Simulation summary

PBEsol predicts that rhombohedral TiTaNb₂Co₈ (R3m) (+1.5% (0001) biaxial strain) has an electronic DOS in a window of about ±0.4 eV centered on the Fermi energy of 1.483 states/eV per atom, a total energy per atom referenced to zero strain of 8.042 meV per atom and an average in-plane normal stress (+ tensile, − compressive) of 7.140 GPa.